Calculated properties

r2SCAN predicts that RbKCu2Te2 in Cm has a theoretical density of 4.47 g/cm3, an E_compound − E_competing phases of 12 meV per atom and an E_coh of 3.02 eV per atom. r2SCAN predicts that MgPdS in F-43m has a theoretical density of 5.04 g/cm3, an E_compound − E_competing phases of 642 meV per atom, an E_coh of 3.40 eV per atom and a total DOS at the Fermi energy of 0.25 per eV per atom.